We ran r2SCAN on Nb2 Pt1 Zn3 (No. 194) and found that its spectral reflectance R(λ) at 450 nm is 53 %, its spectral reflectance R(λ) at 550 nm is 53 %, its spectral reflectance R(λ) at 633 nm is 58 % and its spectral reflectance R(λ) at 650 nm is 58 %.
We ran HSE06 on tetragonal bismuthyl iodide (No. 129) and found that its calculated VBM–CBM gap is 2.3 eV. When it is measured, the band gap is 1.76 eV.
We ran r2SCAN on Bi1 Li1 Pd6 (No. 123) and found that its ΔH_f is -0.3 eV/atom.
When Ir-193 Mossbauer data on Ir1 Sn3 V12 (No. 47) is calculated with r2SCAN, the δ_IS (Ir, rel. to Ir metal) is 2.18 mm/s.